When the Se recoil in tungsten diselenide (2H, PKA with 3 W neighbours, 150 atoms, T = 0 K, r2SCAN+rVV10 lattice, ≈3° from the reverse of one bond vector, 98° from the closest bond vector, θc = 133°, passing 2.3 Å from the Se atom 3.0 Å ahead) is calculated with r²SCAN molecular dynamics (remark: not checked against measurements; from the kinematics of one head-on collision with a free atom), the minimum incident H ion energy to transfer the threshold displacement energy (any surviving defect) is 209 eV, the minimum incident He ion energy to transfer the threshold displacement energy (any surviving defect) is 56.6 eV, the minimum incident B ion energy to transfer the threshold displacement energy (any surviving defect) is 24.5 eV, the minimum incident F ion energy to transfer the threshold displacement energy (any surviving defect) is 16.6 eV, the minimum incident Ar ion energy to transfer the threshold displacement energy (any surviving defect) is 11.7 eV and the minimum incident As ion energy to transfer the threshold displacement energy (any surviving defect) is 10.4 eV.
When a recoiling Ga atom in GaP (F-43m) (bonded to 4 P, 144-atom cell at 0 K, kicked about 3° off [100], 53° from pointing at a bonded neighbour, on a line that passes 1.8 Å from the P atom 4.2 Å ahead) is calculated with r²SCAN molecular dynamics (remark: not checked against measurements; from the kinematics of one head-on collision with a free atom), the minimum incident H ion energy to transfer the threshold displacement energy (any surviving defect) is 320 eV, the minimum incident He ion energy to transfer the threshold displacement energy (any surviving defect) is 87.6 eV, the minimum incident B ion energy to transfer the threshold displacement energy (any surviving defect) is 38.7 eV, the minimum incident F ion energy to transfer the threshold displacement energy (any surviving defect) is 26.7 eV, the minimum incident Ar ion energy to transfer the threshold displacement energy (any surviving defect) is 19.4 eV and the minimum incident As ion energy to transfer the threshold displacement energy (any surviving defect) is 18.0 eV.